{"formula": "Al3P2As", "sg": "P3m1", "case": "+2.25% biaxial strain in the (10-10) plane", "xc": "WC", "calculated band gap [eV]": 1.0}
{"formula": "C2SiW", "sg": "P-4m2, No. 115", "xc": "vdW-DF-cx", "calculated band gap [eV]": 0.0}